Formula & Space group & Method & Calculated largest energy gap near the Fermi level [eV] & Calculated electronic gap between occupied and empty levels [eV] \\
\hline
As1 Sb3 Sn2 Zn2 & C2 & LC-ωPBE+SOC & 4.749 & 4.749 \\